| Compound | Space group | Method | Result |
|---|---|---|---|
| BaSrPdSi$_{3}$ | Fmmm, #69 | r²SCAN | Si–Si nearest-neighbor distance 2.35 Å; nearest-neighbour Pd–Si distance 2.45 Å; nearest-neighbour Sr–Si distance 3.38 Å; nearest-neighbour Ba–Pd distance 3.41 Å |
| LiCoSe2 | P-3m1 | r²SCAN | nearest-neighbour Co–Se distance 2.41 Å; nearest-neighbour Li–Se distance 2.71 Å |
| CaCr$_{3}$O(PO$_{4}$)$_{3}$ | P2$_{1}$/m, #11 | r2SCAN+U | nearest-neighbour P–O distance 1.51 Å; nearest-neighbour Cr–O distance 1.88 Å; nearest-neighbour Ca–O distance 2.41 Å |
| Au$_{2}$ZrTe$_{3}$ | P2$_{1}$/m, #11 | r2SCAN+rVV10 | nearest-neighbour Au–Te distance 2.72 Å; nearest-neighbour Zr–Te distance 2.78 Å |
| BaAcBiO$_{4}$ | Imma, #74 | r²SCAN | nearest-neighbour Bi–O distance 2.41 Å; nearest-neighbour Ac–O distance 2.51 Å; nearest-neighbour Ba–O distance 2.53 Å |
| Rb2PdI2Cl2 | Pmm2, no. 25 | r2SCAN+rVV10 | nearest-neighbour Pd–Cl distance 2.38 Å; nearest-neighbour Pd–I distance 2.59 Å; nearest-neighbour Rb–Cl distance 3.30 Å |
| NaCeCl$_{4}$ | P$\bar{1}$, #2 | r2SCAN+U | nearest-neighbour Ce–Cl distance 2.69 Å; nearest-neighbour Na–Cl distance 2.76 Å |
| Ni2CuB | C2/m, no. 12 | r²SCAN | B–B nearest-neighbor distance 1.85 Å; nearest-neighbour Ni–B distance 1.98 Å; nearest-neighbour Cu–B distance 2.41 Å |
| ScZr2Ag | Cm | r²SCAN | nearest-neighbour Sc–Ag distance 2.84 Å; nearest-neighbour Zr–Ag distance 2.95 Å |
| Ba$_{4}$P$_{2}$Se | I4$_{1}$/amd, #141 | r2SCAN+rVV10 | nearest-neighbour Ba–P distance 3.09 Å; nearest-neighbour Ba–Se distance 3.29 Å |
| Ag$_{5}$Ga$_{4}$ | Immm, #71 | r²SCAN | nearest-neighbour Ag–Ga distance 2.83 Å; Ag–Ag nearest-neighbor distance 2.85 Å |
| HfZr$_{2}$Rh$_{2}$PdAl$_{3}$ | Amm2, #38 | r²SCAN | nearest-neighbour Pd–Al distance 2.54 Å; nearest-neighbour Rh–Al distance 2.69 Å; nearest-neighbour Hf–Rh distance 2.76 Å; nearest-neighbour Zr–Rh distance 2.79 Å |
| FrIrO$_{3}$ | P6$_{3}$/mmc, #194 | r²SCAN | nearest-neighbour Ir–O distance 1.97 Å; nearest-neighbour Fr–O distance 3.29 Å |
| La$_{3}$Al$_{4}$Ge$_{6}$ | P$\bar{3}$m1, #164 | r²SCAN | Ge–Ge nearest-neighbor distance 2.51 Å; nearest-neighbour Al–Ge distance 2.55 Å; nearest-neighbour La–Ge distance 3.14 Å |
| Ti$_{2}$NiZn$_{3}$ | P6/mmm, #191 | r²SCAN | nearest-neighbour Ni–Zn distance 2.40 Å; nearest-neighbour Ti–Zn distance 2.78 Å; Ti–Ti nearest-neighbor distance 2.79 Å |
| KNiTiS$_{3}$ | P2$_{1}$/m, #11 | r²SCAN | nearest-neighbour Ni–S distance 2.25 Å; nearest-neighbour Ti–S distance 2.39 Å; nearest-neighbour K–S distance 3.13 Å |
| SrNpIrO$_{6}$ | P$\bar{3}$1c, #163 | r²SCAN | nearest-neighbour Ir–O distance 2.00 Å; nearest-neighbour Np–O distance 2.09 Å; nearest-neighbour Sr–O distance 2.51 Å |
| Ni2TiS3 | P21/m | r2SCAN+rVV10 | nearest-neighbour Ni–S distance 2.19 Å; nearest-neighbour Ti–S distance 2.31 Å |
| ordered Ba$_{0.2}$Sr$_{0.3}$Ca$_{0.5}$ | C2/c, #15 | r²SCAN | Ca–Ca nearest-neighbor distance 3.81 Å; nearest-neighbour Sr–Ca distance 3.94 Å; nearest-neighbour Ba–Ca distance 3.96 Å |
| La$_{2}$Fe$_{9}$Al | Cmmm, #65 | r²SCAN | Fe–Fe nearest-neighbor distance 2.48 Å; nearest-neighbour Fe–Al distance 2.57 Å; nearest-neighbour La–Fe distance 3.02 Å |
| Mn$_{3}$FeAl$_{4}$ | P4/mmm, #123 | r²SCAN | nearest-neighbour Fe–Al distance 2.62 Å; nearest-neighbour Mn–Al distance 2.65 Å |
| LaPdSi | I41md | r²SCAN | nearest-neighbour Pd–Si distance 2.46 Å; nearest-neighbour La–Pd distance 3.22 Å |
| SbCl$_{3}$F$_{6}$ | Cmce, #64 | r2SCAN+rVV10 | nearest-neighbour Sb–F distance 1.88 Å; Cl–Cl nearest-neighbor distance 1.99 Å |
| ScPtCuAu | I-4m2 | r²SCAN | nearest-neighbour Pt–Cu distance 2.81 Å; nearest-neighbour Sc–Au distance 2.81 Å; nearest-neighbour Sc–Pt distance 2.81 Å |
| Pt$_{8}$In | I4/mmm, #139 | r²SCAN | Pt–Pt nearest-neighbor distance 2.80 Å; nearest-neighbour Pt–In distance 2.81 Å |
| La$_{4}$PTeSe$_{2}$ | P2/m, #10 | r2SCAN+rVV10 | nearest-neighbour La–P distance 2.98 Å; nearest-neighbour La–Se distance 2.99 Å; nearest-neighbour La–Te distance 3.18 Å |
| K$_{2}$Zr$_{6}$O$_{13}$ | C2/m, #12 | r²SCAN | nearest-neighbour Zr–O distance 1.93 Å; nearest-neighbour K–O distance 2.79 Å |
| Hf$_{3}$Mo$_{2}$Zn | Cmmm, #65 | r²SCAN | nearest-neighbour Hf–Mo distance 2.80 Å; nearest-neighbour Hf–Zn distance 2.89 Å |
| LaYGa | Pnma, #62 | r²SCAN | nearest-neighbour Y–Ga distance 2.97 Å; nearest-neighbour La–Ga distance 3.24 Å |
| Ca$_{2}$CoRh$_{2}$ | Immm, #71 | r²SCAN | nearest-neighbour Co–Rh distance 2.47 Å; nearest-neighbour Ca–Rh distance 3.01 Å |
| Mg3MnO4 | Cmmm | r2SCAN+U | nearest-neighbour Mg–O distance 2.09 Å; nearest-neighbour Mn–O distance 2.18 Å |
| Ba8Mg2In | Immm | r²SCAN | nearest-neighbour Ba–Mg distance 3.74 Å; Ba–Ba nearest-neighbor distance 3.80 Å; nearest-neighbour Ba–In distance 3.91 Å |